[TM] FeOs₃In₁₂ intermetallic (Amm2, no. 38): strong optical absorption onset E_onset at 10 μm⁻¹ = 0.899 eV, 589 nm reflectivity = 48.70 %, n(589 nm) = 4.888, imaginary refractive index (589 nm) = 1.856, n(193 nm) = 0.800, imaginary refractive index (193 nm) = 2.449
[HLE17] In2GaN3 (P31m): strong optical absorption onset E_onset at 10 μm⁻¹ = 2.296 eV, 589 nm reflectivity = 19.94 %, n(589 nm) = 2.557, imaginary refractive index (589 nm) = 0.353, n(193 nm) = 2.137
[LAK] SeO₂ (Pmc2₁, no. 26): strong optical absorption onset E_onset at 10 μm⁻¹ = 4.770 eV, 589 nm reflectivity = 11.75 %, n(589 nm) = 2.043, imaginary refractive index (589 nm) = 0.000, n(193 nm) = 2.127, imaginary refractive index (193 nm) = 1.153 [measured: SeO2 (P42/mbc): refractive index = 1.76 (at 589 nm)]
[PBEsol] In5Sb2PS3 (Pmm2): strong optical absorption onset E_onset at 10 μm⁻¹ = 1.827 eV, 589 nm reflectivity = 34.09 %, n(589 nm) = 3.663, imaginary refractive index (589 nm) = 0.698, n(193 nm) = 1.069, imaginary refractive index (193 nm) = 1.961
[HSE03] Cu₂ZnSiSe₄ (Fmm2, no. 42): strong optical absorption onset E_onset at 10 μm⁻¹ = 2.467 eV, 589 nm reflectivity = 28.08 %, n(589 nm) = 3.214, imaginary refractive index (589 nm) = 0.342, n(193 nm) = 2.438, imaginary refractive index (193 nm) = 1.888
[rev-vdW-DF2] Hf2Te3SCl4 (Cm): strong optical absorption onset E_onset at 10 μm⁻¹ = 1.068 eV, 589 nm reflectivity = 31.92 %, n(589 nm) = 3.240, imaginary refractive index (589 nm) = 1.029, n(193 nm) = 1.924, imaginary refractive index (193 nm) = 1.337
[PBEsol] Mg₂AgGaSe₃S (Cm, no. 8): strong optical absorption onset E_onset at 10 μm⁻¹ = 2.604 eV, 589 nm reflectivity = 23.89 %, n(589 nm) = 2.897, imaginary refractive index (589 nm) = 0.195, n(193 nm) = 2.323, imaginary refractive index (193 nm) = 1.985
[r2SCAN] CuAlF6 (R-3), neutral Al vacancy, 32-atom cell: strong optical absorption onset E_onset at 10 μm⁻¹ = 1.299 eV, 589 nm reflectivity = 20.70 %, n(589 nm) = 2.159, imaginary refractive index (589 nm) = 0.955, n(193 nm) = 0.902, imaginary refractive index (193 nm) = 0.033
[r2SCAN+D3(BJ)] VSeSH (Pm, no. 6): strong optical absorption onset E_onset at 10 μm⁻¹ = 2.038 eV, 589 nm reflectivity = 48.04 %, n(589 nm) = 5.428, imaginary refractive index (589 nm) = 0.681, n(193 nm) = 0.997, imaginary refractive index (193 nm) = 1.872
[MS2] calcium magnesium aluminum nitride (CaMg₂Al₂N₄) (Cm, no. 8): strong optical absorption onset E_onset at 10 μm⁻¹ = 3.818 eV, 589 nm reflectivity = 16.11 %, n(589 nm) = 2.341, imaginary refractive index (589 nm) = 0.000, n(193 nm) = 2.027, imaginary refractive index (193 nm) = 1.185
[r2SCAN] RhAsS (P2₁3, no. 198): strong optical absorption onset E_onset at 10 μm⁻¹ = 1.904 eV, 589 nm reflectivity = 53.99 %, n(589 nm) = 6.064, imaginary refractive index (589 nm) = 1.681, n(193 nm) = 1.362, imaginary refractive index (193 nm) = 2.292
[PBEsol] SnGeC₅Si (I4̄, no. 82): strong optical absorption onset E_onset at 10 μm⁻¹ = 3.138 eV, 589 nm reflectivity = 28.74 %, n(589 nm) = 3.304, imaginary refractive index (589 nm) = 0.152, n(193 nm) = 3.119, imaginary refractive index (193 nm) = 2.552
[LAK] Al₆N₅P (R3, no. 146): strong optical absorption onset E_onset at 10 μm⁻¹ = 4.960 eV, 589 nm reflectivity = 14.71 %, n(589 nm) = 2.244, imaginary refractive index (589 nm) = 0.000, n(193 nm) = 2.803, imaginary refractive index (193 nm) = 0.849
[r2SCAN] InSiO₃ (P3̄1m, no. 162): strong optical absorption onset E_onset at 10 μm⁻¹ = 3.909 eV, 589 nm reflectivity = 9.832 %, n(589 nm) = 1.914, imaginary refractive index (589 nm) = 0.000, n(193 nm) = 1.966, imaginary refractive index (193 nm) = 0.406
[evGW0@r2SCAN] strontium niobium oxide (Sr₃Nb₂O₈) (R3̄m, no. 166): strong optical absorption onset E_onset at 10 μm⁻¹ = 6.731 eV, 589 nm reflectivity = 9.587 %, n(589 nm) = 1.897, imaginary refractive index (589 nm) = 0.000, n(193 nm) = 2.548, imaginary refractive index (193 nm) = 0.017
[PBEsol] Rh4P4SeS3 (R3): strong optical absorption onset E_onset at 10 μm⁻¹ = 1.806 eV, 589 nm reflectivity = 51.64 %, n(589 nm) = 5.527, imaginary refractive index (589 nm) = 1.764, n(193 nm) = 1.453, imaginary refractive index (193 nm) = 2.115
[r2SCAN] bismuth yttrium indium oxide (Bi₄Y₃InO₁₂) (P1, no. 1): strong optical absorption onset E_onset at 10 μm⁻¹ = 3.784 eV, 589 nm reflectivity = 16.80 %, n(589 nm) = 2.389, imaginary refractive index (589 nm) = 0.000, n(193 nm) = 2.239, imaginary refractive index (193 nm) = 1.467
[HSE06] Na2Sb2Se3S (Pm): strong optical absorption onset E_onset at 10 μm⁻¹ = 2.178 eV, 589 nm reflectivity = 34.74 %, n(589 nm) = 3.833, imaginary refractive index (589 nm) = 0.366, n(193 nm) = 1.217, imaginary refractive index (193 nm) = 2.171
[rev-vdW-DF2] TeO2 (Pmc21): strong optical absorption onset E_onset at 10 μm⁻¹ = 3.422 eV, 589 nm reflectivity = 19.98 %, n(589 nm) = 2.616, imaginary refractive index (589 nm) = 0.000, n(193 nm) = 1.780, imaginary refractive index (193 nm) = 1.815 [measured: TeO2 (P41212): refractive index = 2.26 (at 633 nm)]
[ωB97X] lead zirconium oxide (PbZrO₃) (R3̄c, no. 167) (remark: doubtful: the step to a band edge, which was taken from another method's bands, may not hold here): strong optical absorption onset E_onset at 10 μm⁻¹ = 8.844 eV, 589 nm reflectivity = 10.61 %, n(589 nm) = 1.966, n(193 nm) = 2.187 [measured: PbZrO3 (Pbam): refractive index = 2.16 (at 589 nm, least principal value)]
[MGGAC] AgLiCdSiSe₄ (I4̄, no. 82): strong optical absorption onset E_onset at 10 μm⁻¹ = 3.423 eV, 589 nm reflectivity = 17.67 %, n(589 nm) = 2.451, imaginary refractive index (589 nm) = 0.000, n(193 nm) = 2.226, imaginary refractive index (193 nm) = 1.353
[MS2] Sb₄SiSe₇S (R3m, no. 160): strong optical absorption onset E_onset at 10 μm⁻¹ = 1.656 eV, 589 nm reflectivity = 40.87 %, n(589 nm) = 4.393, imaginary refractive index (589 nm) = 0.796, n(193 nm) = 1.172, imaginary refractive index (193 nm) = 1.813
[PBEsol] TlCrBF₆ (P1, no. 1): strong optical absorption onset E_onset at 10 μm⁻¹ = 5.243 eV, 589 nm reflectivity = 5.124 %, n(589 nm) = 1.583, imaginary refractive index (589 nm) = 0.043, n(193 nm) = 1.661, imaginary refractive index (193 nm) = 0.742
[HSE06] tantalum niobium vanadium oxide (Ta₂NbVO₁₀) (P4̄m2, no. 115): strong optical absorption onset E_onset at 10 μm⁻¹ = 4.563 eV, 589 nm reflectivity = 12.95 %, n(589 nm) = 2.124, imaginary refractive index (589 nm) = 0.000, n(193 nm) = 2.393, imaginary refractive index (193 nm) = 1.115